DFT results

| Formula | Theory | Remark | Result |
|---|---|---|---|
| Y<sub>3</sub>Si<sub>5</sub> on top of Si (111) | r2SCAN with HSE06 band edges | this method failed its lab check | n-type SBH 0.19 eV; p-type SBH 0.93 eV |
| CuS<sub>2</sub> on top of InAs (110) | r2SCAN with HSE06 band edges | this method failed its lab check | n-type SBH -0.44 eV; p-type SBH 0.69 eV |
| Fd-3m ZrW2(111) on P-6m2 InSe(0001) | r2SCAN+rVV10 with HSE06 band edges | this method failed a lab check: a barrier's change between two metals on one substrate | n-type SBH 0.65 eV; p-type SBH 0.46 eV |
| InTe (110) (Fm-3m) on Sr<sub>2</sub>NI (10-14) (R-3m) | r2SCAN+rVV10 with HSE06 band edges | this method failed a lab check: a barrier's change between two metals on one substrate | n-type SBH 2.00 eV; p-type SBH 0.80 eV |
| TiSi<sub>2</sub> on top of CdSe (0001) | r2SCAN with HSE06 band edges | this method failed a lab check: a barrier's change between two contacts on one III–V crystal; this method failed a lab check: a barrier's change between two nitrides or other such compounds on Si or Ge | n-type SBH -0.18 eV; p-type SBH 1.60 eV |
| MnPt (001) (P4/mmm) on PbTiO<sub>3</sub> (100) (P4mm) | r2SCAN+rVV10 with HSE06 band edges | this method failed a lab check: a barrier's change between two metals on one substrate | n-type SBH 0.32 eV; p-type SBH 2.54 eV |
| Pt (100) (Fm-3m) on RuP<sub>2</sub> (101) (Pnnm) | r2SCAN+rVV10 with HSE06 band edges | this method failed a lab check: a barrier's change between two metals on one substrate | n-type SBH 0.63 eV; p-type SBH 0.41 eV |
| PdSb on AlP(001) | r2SCAN with HSE06 band edges | this method failed its lab check | n-type SBH 0.85 eV; p-type SBH 1.41 eV |
| Yb on top of GaSb (100) | r2SCAN with HSE06 band edges | this method failed a lab check: a barrier's change between two contacts on one III–V crystal; this method failed a lab check: a barrier's change between two nitrides or other such compounds on Si or Ge | n-type SBH 0.22 eV; p-type SBH 0.32 eV |
| YGa<sub>2</sub> on top of AlGaN<sub>2</sub> (000-1) | r2SCAN with HSE06 band edges | this method failed its lab check | n-type SBH 1.63 eV; p-type SBH 2.55 eV |
| a-Si<sub>0.6</sub>P<sub>0.4</sub>O<sub>2.2</sub> on a ML WS<sub>2</sub> substrate | r2SCAN with hybrid band edges | a learned potential made the glass; this method failed its lab check | conduction-band offset (Si<sub>0.6</sub>P<sub>0.4</sub>O<sub>2.2</sub> minus WS<sub>2</sub>) 2.671 eV; valence-band offset (WS<sub>2</sub> minus Si<sub>0.6</sub>P<sub>0.4</sub>O<sub>2.2</sub>) 4.995 eV |
| ML α-In<sub>2</sub>Se<sub>3</sub> (octahedral In down) supported on VTe<sub>2</sub> | r2SCAN+rVV10 with HSE06 band edges | this method failed a lab check: a barrier's change between two contacts, against spectra | n-type SBH -0.135 eV; p-type SBH 1.673 eV |